crystal & symmetry & case & theory & remark & result \\
\hline
TiB2 & P6/mmm & Cl migration by the interstitial mechanism, in the slowest direction, along [001] & r2SCAN+rVV10 + harmonic transition-state theory on rescaled r2SCAN geometries and vibrations & not checked against measurements; the barrier for three-dimensional diffusion is at rougher settings; one hop wasn't confirmed by a DFT saddle, so a barrier may be higher; most of the impurity would be trapped at vacancies, so a measured diffusivity would be lower & log10 of the diffusion coefficient in m²/s at 100 °C -35.7; log10 of the diffusion coefficient in m²/s at 400 °C -22.5; log10 of the diffusion coefficient in m²/s at 800 °C -16.4; apparent activation energy of the diffusion coefficient at 400 °C 2.20 eV; log₁₀[D₀/(m² s⁻¹)] at 400 °C -6.1 \\
fluorine-doped silicate glass (SiOF) with 7 at% F (Si$_{36}$F$_{8}$O$_{68}$ supercell) & - & reaction Si-O + H2S → Si-SH + H-O of one molecule with one Si-O bond, at a typical Si–O–Si linkage of 142°, breaking bond 1.62 Å, target Si bonded to 4 O, leaving O to 2 Si & r2SCAN+rVV10 & barely checked against measurements; the glass is a bond-switching model; probably about 0.2 eV too low, to judge by coupled cluster on molecules & relative TS energy ΔE$_{TS}$ (w.r.t. the gas-phase reactant and guest-free glass) 2.18 eV; barrier height from the molecule's lowest-energy configuration adjacent to the bond 2.67 eV \\
ZrO2/SiO2 on Si(001) & - & Zr atom (bonded to 5 O at 1.98 to 2.20 Å; 8.6 Å from the defect's centre; 0.7 Å into the amorphous SiO2 from the SiO2/ZrO2 interface nearest the channel's upper face) at interstitial H (charge +1; 0.9 Å into the Si from the Si/SiO2 interface at the channel's upper face) in a stack & HSE06 ΔSCF & atoms' shifts narrowly missed their lab check; one small model of the interface; a final state kept from drawing electrons into an empty level; includes this model's interface dipole & Zr 3d core-level shift with respect to the mean binding energy in the interior of a-ZrO$_{2}$ without the defect 0.76 eV \\
F at an interstitial site in amorphous In-Ga-Zn oxide (In:Ga:Zn = 3:1:2 at. ratio) & - & site mean & DD-PBE0 + transition-state theory with r2SCAN prefactors & a learned potential made the glass; not checked against measurements; a lower hop is often missed; one hop doesn't show how mobile it is & log₁₀ of the minimum-barrier F site-to-site hop rate (per s), charge -1, at 100 °C -1.0; log₁₀ of the minimum-barrier F site-to-site hop rate (per s), charge -1, at 250 °C 3.0; log₁₀ of the minimum-barrier F site-to-site hop rate (per s), charge -1, at 400 °C 5.2 \\
Zr(NMe2)4 adsorbed on 4H-SiC(0001), with one H on each top Si atom & - & intact molecule, surface coverage 1.02 nm^-2 & HSE06-D3//r2SCAN+rVV10 & not checked against measurements & ΔE$_{ads}$ (negative means binding) -0.84 eV \\
P6₃mc phase of InN with 2.78% of its nitrogen atoms replaced by selenium (8.9×10²⁰ cm⁻³) & - & neutral dopants on a regular lattice, r2SCAN cell of the dopant-free crystal, SOC off & HSE06 on r2SCAN geometries & this method missed its lab check & Fermi level position with respect to the valence band edge (E$_{F}$ − E$_{v}$) 2.194 eV; increase in the optical absorption threshold energy 1.703 eV; electron optical effective mass 0.380 m0; unscreened plasma energy ħω_p 1.80 eV \\
Ge & - & Si–H defect pair (Si$_\text{Ge}$–H$_\text{i}$), at the measured lattice, charge 0, spin 1/2, about C3v symmetry, nucleus: Ge with 1 H at 1.74 Å and 3 Ge at 2.41 to 2.42 Å, with the most spin & HSE06 & this charge is never the stable one; probably depends on the cell's size; the isotropic part lacks core polarization & ⁷³Ge A-tensor principal component with the smallest absolute value -61.6 MHz; germanium-73 hyperfine tensor eigenvalue with the middle absolute value -61.6 MHz; germanium-73 hyperfine interaction along the principal axis of strongest coupling -104 MHz \\
added iridium atom in borosilicate glass with B:Si = 4:15 & - & charge: 0, configurational average over supercells & r2SCAN+rVV10 on r2SCAN geometries & not checked against measurements; the glass is a bond-switching model & diffusion barrier for 10 Å of travel starting at the global-minimum site 1.90 eV \\
gaseous YH(vinyl)2 & - & name: hydridodivinylyttrium & binary-encounter-Bethe (BEB) theory on G0W0 levels//ωB97X-D3(BJ) & not checked against measurements & total electron-impact ionization cross section at 10 eV 0.398 Å²; total electron-impact ionization cross section at 12 eV 1.88 Å²; total electron-impact ionization cross section at 15 eV 4.19 Å²; total electron-impact ionization cross section at 20 eV 7.80 Å²; total electron-impact ionization cross section at 30 eV 12.4 Å²; total electron-impact ionization cross section at 50 eV 15.9 Å² \\
Al$_{2}$Au & Fm$\bar{3}$m & suspended 1.16 nm diameter [110]-oriented nanowire, 25 atoms/cell, cell formula Al$_{16}$Au$_{9}$ & r2SCAN & not checked against measurements & energy per atom relative to the bulk crystal at 0 K (excess atoms referenced to Au metal) 0.486 eV atom⁻¹; 0 K surface excess energy per nominal area with a metallic Au reservoir for off-stoichiometric atoms 1.25 J/m2 \\
adsorbed CHCHCHCHCCH on Hf/N-terminated HfN(100) & - & - & optB88-vdW//rev-vdW-DF2 & the same calculation in rev-vdW-DF2 missed its lab check & ΔE$_{form}$ (ref. CH$_{4}$(g) and H$_{2}$(g)) 6.23 eV \\
o-HfO$_{2}$ & Pca2$_{1}$ & Mg–Sc defect pair (Mg$_\text{Hf}$–Sc$_\text{Hf}$), charge 0, spin 1/2, about C1 symmetry, nucleus: Mg with 7 O at 1.98 to 2.43 Å, part of the defect, 2.43 Å from the atom with the most spin & HSE06 & a lower, rearranged state exists; the electron may be partly the host's own & ²⁵Mg nuclear quadrupole coupling constant 9.61 MHz; electric field gradient asymmetry parameter 0.84; integrated spin magnetization in the atom's Voronoi volume -0.001 electrons \\
oxidation of the Si–H bond in the silicon cluster model SiH(SiH$_{3}$)$_{2}$–H by HO$_{2}$⁻ in aqueous solution & - & 1 mol L⁻¹ etchant, stepwise oxidation mechanism, no extra explicit waters & r2SCAN-D4/SMD//B3LYP-D4 & this method missed its lab check; with so few waters the separated reactants lie too high, so the etchant seems too reactive & relative Gibbs energy of the pre-reactive complex (25 °C, separated reactants as zero) 22.5 kJ/mol; Gibbs free energy of the intermediate (adduct) relative to the separated reactants at 25 °C -17.0 kJ/mol; G(TS2) − G(separated reactants) at 25 °C (TS2: H–O formation, Si–H and O–O cleavage) -0.8 kJ/mol; Gibbs free energy of the product complex relative to the separated reactants at 25 °C -431.2 kJ/mol \\
(0001)-cut slab of B4 (wurtzite, P63mc) AlN with 7 cationic layers and vacuum on both sides & - & 2×2 supercell, 3 OH⁻ added on the face P points toward and 3 H⁺ on the opposite face, 1 substitutional Lu_Al per 33 Å² in the middle layers & r2SCAN+rVV10 & not checked against measurements; sensitive to the arrangement of H; the k-mesh can miss a band edge; 4f levels left out & ionization potential (IP) on the positive-polarization side 5.38 eV; E$_{vac}$ − E$_{VBM}$ at the negative polar surface 3.65 eV; E$_{vac}$ − E$_{CBM}$ at the positive polar face 2.52 eV; E$_{ea}$ (negatively polarised face) 0.78 eV; calculated bandgap energy (counting any surface states) 2.87 eV \\
1.3×10²¹ cm⁻³ Cd-doped SiC (polytype 4H, P63mc, C-site dopant fraction 2.78%) & - & periodically repeated neutral dopants, h site coordinated by 4 Si, r2SCAN lattice constants of the pristine host, site symmetry 3m, no SOC & TASK on r2SCAN geometries & not checked against measurements; another form is close in energy, and other methods may prefer it & calculated mean Cd p-like gap-state energy above the VB edge 2.16 eV; calculated lower edge of the Cd p gap level relative to the VBM 1.67 eV; calculated upper edge of the Cd p gap level relative to the VBM 2.86 eV; electron filling of the cadmium p level in the bandgap 70 %; Cd share of the in-gap Cd p level 30 % \\
Ti$_{2}$CN & I4$_{1}$/amd & N-site Zn (Zn$_\text{N}$), ordered alloy & r2SCAN & not checked against measurements & heat of solution of zinc (references: bulk Zn, N$_{2}$) 6.67 eV \\
H at an interstitial site in amorphous In-Ga-Zn oxide (In:Ga:Zn = 1:3:2 at. ratio) & - & - & HSE06 & a learned potential made the glass; the activation energy is too high, to judge by measurements & standard deviation among samples of the long-range migration barrier measured from the deepest site, charge +1 0.14 eV \\
amorphous InGaZnO_x (In/Ga/Zn molar ratio 2/3/1) & - & O atom (bonded to 2 In, 1 Ga and 1 Zn at 1.89 to 2.24 Å), non-defective cell, melt-quench realization 4 & r2SCAN & such values missed their lab check; a learned potential made the glass & ¹⁷O NMR quadrupolar coupling parameter C_Q 2.96 MHz; quadrupolar asymmetry parameter η$_{Q}$ 0.89 \\
amorphous InGaZnO_x (In/Ga/Zn molar ratio 1/2/1) & - & O atom (bonded to 2 In and 1 Ga at 1.80 to 2.11 Å), non-defective cell, melt-quench realization 7 & HSE06 on r2SCAN geometries & such values missed their lab check; a learned potential made the glass & ¹⁷O NMR quadrupolar coupling parameter C_Q 5.46 MHz \\
W & Im-3m & interstitial W at the 1/2⟨111⟩ 71° mixed dislocation, Burgers vector 1/2⟨111⟩, line along ⟨111⟩, glide plane (110), one defect per 8.2 Å of line & PBEsol & - & distance r from the core center, most stable site 1.8 Å; ΔV/V (Voronoi) of its most favorable site in the clean core 9.0 % \\
Si segregated to the coincidence interface between Cu(111) and Ti(0001) & - & one solute per 0.66 nm² of interface, lattice-matched at 4:3 surface cells with a 30° twist, mismatch strain of -0.6% and -0.6% taken up by Ti & r2SCAN & not checked against measurements; an idealized interface, with no sites tried inside the Ti; the conductor would break within itself first & free-surface segregation energy of a solute from a substitutional site in bulk Cu to the Cu fracture surface (negative if bound) -0.45 eV \\
chlorine interstitial (Cl_i) in a-InGaZnO$_{4}$ quenched at a rate of 3 K/ps & - & site mean & DD-PBE0 & a learned potential made the glass; not checked against measurements; a lower hop is often missed; one hop doesn't show how mobile it is & lowest single-jump migration energy of Cl (charge -1) 1.15 eV \\
amorphous InGaZnO_x (In/Ga/Zn molar ratio 5/1/6) & - & In atom (bonded to 5 O; 3.94 Å from the defect) at an O vacancy holding two H (charge +2; as one H on metal and a hydroxyl; the missing O was bonded to 4 Zn; nearest metals Zn at 1.9 Å, Zn at 1.9 Å, Zn at 2.0 Å, Zn at 2.0 Å and Ga at 3.6 Å) & r2SCAN & not checked against measurements; a learned potential made the glass; without the cell's charged background, about 0.2 eV higher per unit of positive charge; with the core hole its sign may differ & In 1s binding energy shift in the initial-state approximation, relative to the In mean in the pristine film 0.47 eV; initial-state indium 1s core-electron binding energy minus that of the same atom without the defect 0.04 eV \\
zircon-type HfSiO$_{4}$ & - & B–Y defect pair (B$_\text{Si}$–Y$_\text{Hf}$), Cs geometry, charge q = 0 & HSE06 at r2SCAN's lattice & - & mean B–O distance (defect B to 2 O neighbours) 1.378 Å \\